Computed values

Task: estimate the r2SCAN + SOC result for holes in SrCuNb2O6F (I-4m2) (remark: The undoped crystal's own electrons and holes change the coefficient by 10 μV/K or more up to 10²⁰ per cm³ at 300 K, up to 10²¹ at 600 K and up to 10²¹ at 900 K, and the second set's often at heavier doping and lower temperature too. Those values, of which some even have their sign reversed, hang on the gap, and on giving electrons and holes the same relaxation time. r2SCAN usually makes a gap too narrow. HSE06 gives these bands a gap of 1.28 eV; The holes are so heavy that they may hop rather than move in bands, which the calculation assumes).
Answer: peak thermoelectric power factor per relaxation time at room temperature 5.3 ×10¹⁰ W/(m K² s) and peak thermoelectric power factor per relaxation time at 600 K 3.3 ×10¹⁰ W/(m K² s)

Task: estimate the HSE06 + SOC result for conduction electrons in SrTa2N4 (Cmcm).
Answer: Seebeck coefficient S at T = 900 K and doping concentration 1e+18 cm⁻³ -541 uV/K, Seebeck coefficient S at T = 900 K and doping concentration 1e+19 cm⁻³ -351 uV/K and Seebeck coefficient S at T = 900 K and doping concentration 1e+20 cm⁻³ -168 uV/K

Task: estimate the r2SCAN result for CaTiTeO6 (P312).
Answer: frequency of the highest polar LO mode 747 cm⁻¹

Task: estimate the r2SCAN result for CoMnCr4S8 (F-43m).
Answer: constant-volume specific heat capacity at 298 K 0.530 J/(g K)